Computed values

Q: What does r2SCAN with spin-orbit coupling in second variation give for Co₄GaGe₃ in R3, rhombohedral?
A: The orbital moment mL of the most magnetic atom calculated with r²SCAN is 0.018 μB.

Task: estimate the r2SCAN with spin-orbit coupling in second variation result for Mn6NiPdN2 in P4/mmm.
Answer: orbital moment mL of the most magnetic atom calculated with r²SCAN 0.003 μB

Task: estimate the r2SCAN with spin-orbit coupling in second variation result for MnCo₂Ga₃ in P4/mmm, tetragonal.
Answer: orbital moment mL of the most magnetic atom calculated with r²SCAN 0.005 μB

Q: What does r2SCAN with spin-orbit coupling in second variation give for Li₃Ni₄Cu in Pmna, orthorhombic?
A: The orbital moment mL of the most magnetic atom calculated with r²SCAN is 0.039 μB.

Q: What does r2SCAN with spin-orbit coupling in second variation give for CuAl2-type iron digermanide?
A: The orbital moment mL of the most magnetic atom calculated with r²SCAN is 0.048 μB.

Task: estimate the r2SCAN with spin-orbit coupling in second variation result for Fe6AlGe in P4/mmm.
Answer: orbital moment mL of the most magnetic atom calculated with r²SCAN 0.047 μB

Task: estimate the r2SCAN with spin-orbit coupling in second variation result for Fe₂Ni₉Cu in P4/mmm, tetragonal.
Answer: orbital moment mL of the most magnetic atom calculated with r²SCAN 0.043 μB

Q: What does r2SCAN with spin-orbit coupling in second variation give for Nb₄Fe₃ in P6/mmm, hexagonal?
A: The orbital moment mL of the most magnetic atom calculated with r²SCAN is 0.049 μB.

Task: estimate the r2SCAN with spin-orbit coupling in second variation result for hexagonal iron monostannide.
Answer: orbital moment mL of the most magnetic atom calculated with r²SCAN 0.061 μB

Q: What does r2SCAN with spin-orbit coupling in second variation give for MgMn₂I₆ in P3̄1m, trigonal?
A: The orbital moment mL of the most magnetic atom calculated with r²SCAN is 0.017 μB.

Task: estimate the r2SCAN with spin-orbit coupling in second variation result for Fe₃Ni₄Al in I4/mmm, tetragonal.
Answer: orbital moment mL of the most magnetic atom calculated with r²SCAN 0.041 μB

Task: estimate the r2SCAN with spin-orbit coupling in second variation result for CoNi₄ in I4/mmm, tetragonal.
Answer: orbital moment mL of the most magnetic atom calculated with r²SCAN 0.080 μB

Task: estimate the r2SCAN with spin-orbit coupling in second variation result for B2 MnNi in Pm-3m.
Answer: orbital moment mL of the most magnetic atom calculated with r²SCAN 0.007 μB